DFT results

Calculations on Ti4Mn4Al (space group I4mm) with r²SCAN yield a V/N of 14.1 A^3/atom.